atomic Cl adsorbed on hydroxylated monoclinic HfO2(-111), with 2.3 terminal OH and 2.3 bridging OH per nm², surface coverage 0.76 /nm² by RPBE-D3//r2SCAN+rVV10 (remark: not checked against measurements) → E_slab+ads − E_slab − E_ads,free -1.09 eV, adsorption energy relative to ½ Cl₂ 0.21 eV
EI fragmentation of gaseous Ge(NH₂) to Ge⁺ (Ge(NH₂) + e⁻ → Ge⁺ + NH₂ + 2e⁻) by B2GP-PLYP-D3(BJ)//ωB97X-D3(BJ) (remark: not checked against measurements) → minimum energy thermochemically required for the reaction at 0 K 11.36 eV
amorphous In-Ga-Zn oxide (In:Ga:Zn = 2:1:2), In atom (bonded to 5 O; 2.79 Å from the defect) at an O vacancy (charge +2; the missing O was bonded to 2 In and 2 Zn; nearest metals In at 2.4 Å, Zn at 2.7 Å, In at 2.8 Å, Zn at 3.2 Å and In at 3.6 Å) by r2SCAN (remark: such values missed their lab check, which had only other elements; a learned potential made the glass; includes a lasting rearrangement of the glass) → quadrupole coupling constant C_Q of ¹¹⁵In 264 MHz, EFG asymmetry parameter η 0.63
gas-phase H-atom attack on Ni(dmap)2 that leaves Ni(CH₃N(CH₂)CH₂CH(CH₃)O)(dmap) and releases H₂, dmap: 1-dimethylamino-2-propoxide by transition-state theory with Eckart tunneling on r2SCAN-D4//ωB97X-D3(BJ) (remark: not checked against measurements; spin-contaminated) → decadic logarithm of the reaction rate constant in cm³ per molecule per second at 100 °C in the high-pressure limit -10.1, decadic logarithm of the reaction rate constant in cm³ per molecule per second at 200 °C in the high-pressure limit -10.1, decadic logarithm of the reaction rate constant in cm³ per molecule per second at 300 °C in the high-pressure limit -10.2, decadic logarithm of the reaction rate constant in cm³ per molecule per second at 400 °C in the high-pressure limit -10.1
gas-phase ion-pair formation e⁻ + ZnMe(nBu) → ZnMe⁻ + nBu⁺ (rearranged) + e⁻ by CCSD(T)//ωB97X-D3(BJ) (remark: not checked against measurements) → minimum energy thermochemically required for the reaction at 0 K 9.36 eV
gaseous InMe, name: methylindium by binary-encounter-Bethe (BEB) theory on Hartree-Fock orbitals with an ωB97M-V threshold (remark: not checked against measurements) → electron-impact ionisation rate coefficient for Maxwellian electrons at kT = 2 eV 8.1e-16 m³/s, electron-impact ionisation rate coefficient for Maxwellian electrons at kT = 3 eV 4.1e-15 m³/s, electron-impact ionisation rate coefficient for Maxwellian electrons at kT = 5 eV 1.8e-14 m³/s, electron-impact ionisation rate coefficient for Maxwellian electrons at kT = 10 eV 7e-14 m³/s
4H-SiC in P63mc, Br on C's site, 4H polytype, hexagonal (h) C site, charge +3, no free-carrier scattering, 1e20 defects/cm³, 300 K, relaxation-time approximation by HSE06 (partly with r2SCAN force constants) + T-matrix and Boltzmann transport (remark: the same calculation in r2SCAN missed its lab check on dopants that give free carriers; the defect's scattering is probably a little low; from a small supercell, whose images affect the defect strongly) → ν at 50% cumulative κL 2.4 THz, MFP at the 50% point of the phonon thermal conductivity accumulation function 1700 nm
B19 IrW, (011) surface orientation, in-plane transport direction orthogonal to [100], no grain boundaries, purely diffuse surface scattering by r2SCAN + a Boltzmann size-effect model (remark: not checked against measurements; its bulk resistivity comes from a calculation that missed its lab check) → electrical resistivity as a 5 nm thin film at 295 K 20.2 micro-ohm cm, electrical resistivity as a 10 nm thin film at 295 K 16.0 micro-ohm cm, electrical resistivity as a 20 nm thin film at 295 K 13.7 micro-ohm cm